Computed values

| Formula | Symmetry | Case | Functional | Remark | ²⁹Si isotropic hyperfine coupling constant [MHz] | ²⁹Si anisotropic HFCC A_aniso (A∥ = A_iso + 2A_aniso) [MHz] |
|---|---|---|---|---|---|---|
| diamond cubic elemental silicon | Fd-3m, no. 227 | niobium in an interstitial position, charge +1, spin 1, about C3v symmetry, nucleus: Si with 4 Si at 2.35 to 2.44 Å and 1 Nb at 2.75 Å, 2.75 Å from the atom with the most spin, mean of 3 alike | PBEsol on HSE06 geometries | sensitive to the k-mesh; the isotropic part lacks core polarization | -3.04 | -5.15 |
| 4H-carborundum | - | boron-for-carbon substitution, 4H polytype, charge +1, spin 1, on the quasi-cubic site of C, about Cs symmetry, nucleus: Si with 3 C at 1.86 to 1.89 Å and 1 B at 2.01 Å, 2.01 Å from the atom with the most spin, mean of 2 alike | PBEsol on HSE06 geometries | the ground state is unsure; the isotropic part lacks core polarization | -3.14 | -6.75 |